Simulation summary

compound	symmetry	theory	remark	result
Mn4FeAl5(103) surface	P4/mmm, no. 123	r2SCAN meta-GGA	-	workfunction 4.35 eV
Y3BiS6	P21/m	HSE06 hybrid DFT	-	theoretical Eg^dir 2.09 eV; theoretical E_gap with SO coupling 1.77 eV
BaY2Si2O7F2	P-1, no. 2	r2SCAN meta-GGA	-	K0 94 GPa
Cs2AgBiCl6 double perovskite	Fm-3m	r2SCAN meta-GGA	-	ΔHf -1.59 eV/atom
CuSbS	Pnma, no. 62	r2SCAN meta-GGA	without scattering by electrons	r2SCAN-BTE κl ∥ a at 300 K 3.58 W/(m·K); b-axis κl at T = 300 K obtained by solving the BTE with the r²SCAN functional 6.17 W/(m·K); lattice contribution to the c-axis thermal conductivity at 300 K from Boltzmann transport theory at the r2SCAN level 3.29 W/(m·K); average LTC at 300 K excluding isotope scattering, from r2SCAN Boltzmann transport calculations 4.37 W/(m·K); maximum directional lattice thermal conductivity at 300 K from the Boltzmann transport equation with r2SCAN 6.17 W/(m·K)
La5ZnI4	I4/m, no. 87	r2SCAN+rVV10	-	shear modulus 14 GPa; elastic modulus (E) 38 GPa
Li2SrGeTe4	I-42m, no. 121	r2SCAN, of the electrons alone, at long wavelengths	-	birefringence Δn 0.066; index of refraction 2.598
Sn5Se7	C2/m, no. 12	HSE06 hybrid DFT	-	total magnetic moment per atom 0.00 μB/atom
MnCo2In4	P4/mmm, no. 123	r2SCAN meta-GGA	-	total magnetic moment per atom 0.00 μB/atom
CdSb2(01-11) surface	P-3m1, no. 164	r2SCAN+D4	-	workfunction 4.29 eV
Ti2VO5(310) surface	C2/c, no. 15	r2SCAN+U	-	ionization potential 4.47 eV
boron sulfide	P2_1/c, no. 14	Meep, on r2SCAN+rVV10 with the gap of HSE06	-	efficiency of one zone of a flat lens at a wavelength of 532 nm 45.4 %
CdAlSbS	R3m	r2SCAN with independent particles and G0W0's gap, where absorption reaches 1 per μm	0.98 eV above the gap	photon energy at which the absorption coefficient reaches 1 μm⁻¹ 2.26 eV
defect chalcopyrite CdGa2S4	I-4	r2SCAN meta-GGA	-	r2SCAN-BTE κl ∥ a at 300 K 7.27 W/(m·K); b-axis κl at T = 300 K obtained by solving the BTE with the r²SCAN functional 7.27 W/(m·K); lattice contribution to the c-axis thermal conductivity at 300 K from Boltzmann transport theory at the r2SCAN level 7.21 W/(m·K); Λ50 at 300 K (phonon BTE, r2SCAN) 125.5 nm; average LTC at 300 K excluding isotope scattering, from r2SCAN Boltzmann transport calculations 7.43 W/(m·K); 4-phonon to total scattering rate ratio for heat-carrying modes (phonon BTE, r2SCAN, 300 K) 10.9 %
Mg2TaN3	Cmc21	r2SCAN's bands fitted to HSE06's (with spin-orbit coupling)	-	electronic band gap used (HSE06 hybrid functional, spin-orbit effects included) 4.12 eV
V3Sn(310) surface	Pm-3n, no. 223	r2SCAN meta-GGA	-	workfunction 3.99 eV